r2SCAN ΔSCF on r2SCAN+rVV10 geometries run on bare (110)-oriented molybdenum surface, surface Mo atom (bonded to 10 Mo, and to Cl and Si of the adsorbate; 0.1 Å above the adsorbate-free surface's top heavy atom) beside intact adsorbed SiH2Cl2, at a coverage of 0.89/nm² (remark: its lab check passed, but had no case like this; at best metastable, as a reacted form is lower) finished: Mo 3d5/2 core-level binding energy relative to E_F (calibrated against one experimental peak) = 227.80 eV, XPS chemical shift of Mo 3d5/2 from the substrate component = -0.10 eV, ΔBE_initial(Mo 3d5/2) vs. substrate peak = 0.05 eV, relaxation contribution to the Mo 3d5/2 chemical shift with respect to the substrate peak = -0.15 eV